DFT results

| Compound | System | Method | Remark | Segregation energy from its most stable site in bulk NiSi (negative if bound) [eV] |
|---|---|---|---|---|
| asymmetric 104° (2 -3 5)/(-1 0 -1) GB in MnP-type NiSi with interstitial O | number 3 of 156 candidate sites, most stable first, ranked by a machine-learned force field, solute areal density 0.79 nm⁻² | r2SCAN | not checked against measurements; the solute changed the boundary's structure; may depend on the cell's size | -1.90 |